## trigonal AgCu₂ (space group P3₁12)
r2SCAN+SOC results
calculated band gap: 0.00 eV

## rhombohedral SrMg₂Pt (space group R3m)
HSE results
calculated band gap: 0.00 eV